Calculated properties

CuInPI [R3m], (112̄0) slab, 14.5 Å thin film; DFT-PBEsol (remark: doubtful: it includes the strain energy of another functional's geometry); E_surf: 0.50 J m-2